Computed values

Within r²SCAN+rVV10, the reaction H* + H* → H2(g) (recombinative desorption) at the two atoms of one dimer (Si-H and Si-H) on Si(001) surface with a 2×1 surface unit cell and H termination (2.36 nm² supercell) (remark: not checked against measurements) is found to have a ΔE to the non-interacting products (reaction energy) of 2.23 eV, a reaction energy with products still adsorbed of 2.18 eV and an E_des of the gaseous product of 0.04 eV.

Within ωB97M-V/C-PCM//B3LYP-D4, the aqueous cleavage of the Ge-Si bond of Ge(OSiH3)3-SiH3 (a cluster model of SiGe under its native oxide) by HF (extra explicit H2O: 3, etchant: 1 mol/L, pathway: direct, no adduct) (remark: this method missed its lab check; the change with temperature is unreliable; ωB97M-V's barriers for Ge and SiGe are far above those from measured etch rates) is found to have a common logarithm of the transition-state theory (TST) rate per bond per second in 1 molar etchant at 80 °C of -18.2.

Within r²SCAN + harmonic transition-state theory, interstitial B diffusion in Mo [Im-3m] (p(B2H6) = p(H2) = 1 bar, assuming a dilute solution and no compound formation) (remark: this method missed its lab check on diffusivities) is found to have a log10 permeability in atoms/(m·s) at 100 °C of -11.7, a log10 permeability in atoms/(m·s) at 400 °C of 5.9 and a log10 permeability in atoms/(m·s) at 800 °C of 14.1.

the gas-phase reaction Nb(OMe)5 → Nb(OMe)4 + OMe was studied in r²SCAN-D4//PBE0-D3(BJ) (remark: not checked against measurements), where its ΔH_diss(298 K) of the bond equals 370.0 kJ/mol.

polar orthorhombic (Pca21) ZrO2 with Gd on 3.12% of the cation sites and F on 1.56% of the anion sites (fully relaxed Zr31GdO63F supercell, one special quasi-random structure) was studied in r²SCAN+rVV10, where its effective coordination number of fluorine equals 3.0 and its average bond distance of F to its bonded neighbors equals 2.216 Å.

the gas-phase dissociative electron attachment e⁻ + HfPhCl3 → HfPhCl2⁻ + Cl was studied in r²SCAN-D4//ωB97X-D3(BJ) (remark: not checked against measurements), where its thermochemical onset at 0 K equals 4.36 eV.

Within BEEF-vdW on rev-vdW-DF2 geometries, an ordered monolayer of the carboxylic acid C3H6O2 (R-COOH → RCOO* + H*, R = ethyl, H* on a surface anion) on clean (101) facet of anatase-phase TiO2 (molecules packed at 2.58 per nm², 1 to a cell) (remark: this kind of calculation missed its lab check; such changes were mostly too negative) is found to have a work function shift relative to the uncoated surface, from the vacuum potential step in the absence of band bending of -1.48 eV.

TlCu4S3 [P4/mmm] (r2SCAN-relaxed structure) was studied in LAK + Boltzmann transport with a constant mean free path (remark: not checked against measurements), where its relative resistivity change in a transverse magnetic field (orbital effect, averaged over three axes, B times mean free path of 100 T nm) equals 1.6 %, its relative resistivity change in a transverse magnetic field (orbital effect, averaged over three axes, B times mean free path of 1000 T nm) equals 52 %, its orbital LMR at B × MFP = 100 T nm (mean of three axes) equals 0.74 % and its orbital LMR at B × MFP = 1000 T nm (mean of three axes) equals 15 %.